Computed values

NiAuBi2 [P-3m1] by DFT (LDA) -> D(E) averaged from about 0.2 eV below to about 0.2 eV above E_F 0.486 states/eV per atom
Ir₃Ta [No. 194] by optB88-vdW -> D(E) averaged from about 0.2 eV below to about 0.2 eV above E_F 0.393 states/eV per atom
beta-molybdenum monoboride, ε_biax = +1.6% in the (001) plane, all other strains zero by HLE17 -> D(E) averaged from about 0.2 eV below to about 0.2 eV above E_F 0.515 states/eV per atom, Fermi velocity averaged over the Fermi surface 5.079 10⁵ m/s
CoPtSi4 [P4/mmm], at 3 GPa by DFT (r2SCAN) -> D(E) averaged from about 0.2 eV below to about 0.2 eV above E_F 0.205 states/eV per atom, free-carrier plasma energy averaged over all directions 5.144 eV, basal-plane Drude plasma energy ħω_p 5.366 eV, c-axis unscreened plasma energy 4.669 eV, orientationally averaged ρλ figure of merit 16.37 10⁻¹⁶ Ω m², in-plane ρλ product 15.62 10⁻¹⁶ Ω m²
CaLaRu₂Sn₂ [No. 99], (001)-plane biaxial strain: +1.5% by DFT (r2SCAN) -> D(E) averaged from about 0.2 eV below to about 0.2 eV above E_F 0.560 states/eV per atom, E(ε) − E(0) 6.126 meV/atom, average in-plane stress (σ_xx + σ_yy)/2 (tensile > 0) 2.657 GPa
B2 MnZn [No. 221], at the lattice parameters of TaMn by DFT (PBEsol) -> D(E) averaged from about 0.2 eV below to about 0.2 eV above E_F 0.607 states/eV per atom, Fermi velocity averaged over the Fermi surface 3.215 10⁵ m/s, spin polarisation near the Fermi level -2.78 %, largest local magnetic moment (spin contribution) 3.066 μ_B; vs measured: unstrained Mn0.50Zn0.50 (alloy, β1, CsCl type, Pm-3m): ordered moment 3.4 μB (for Mn, canted, total Mn moment, neutron diffraction)
ordered Be₂Zr₀.₅Ti₀.₅ [No. 71], (001)-plane biaxial strain: +0.5% by DFT (PBEsol) -> D(E) averaged from about 0.2 eV below to about 0.2 eV above E_F 0.553 states/eV per atom, E(ε) − E(0) 0.562 meV/atom, average in-plane stress (σ_xx + σ_yy)/2 (tensile > 0) 1.359 GPa
Ag₃La₂Pt₄Zn [No. 21], (100)-plane biaxial strain: +2% by r2SCAN+SOC -> D(E) averaged from about 0.2 eV below to about 0.2 eV above E_F 0.346 states/eV per atom, E(ε) − E(0) 8.268 meV/atom, average in-plane stress (σ_xx + σ_yy)/2 (tensile > 0) 3.188 GPa
HfMoNiZr [No. 99] by MS-B86bl -> D(E) averaged from about 0.2 eV below to about 0.2 eV above E_F 0.845 states/eV per atom, Fermi velocity averaged over the Fermi surface 3.471 10⁵ m/s
Sc2TiB6 [P6/mmm] by LDA (VWN) -> D(E) averaged from about 0.2 eV below to about 0.2 eV above E_F 0.280 states/eV per atom
LaTiPt2Ge2 [P-3m1], on the lattice of LaScPt2Ge2 by rev-vdW-DF2 -> D(E) averaged from about 0.2 eV below to about 0.2 eV above E_F 0.715 states/eV per atom
C₄Ti₂VW [No. 25] by LAK -> D(E) averaged from about 0.2 eV below to about 0.2 eV above E_F 0.740 states/eV per atom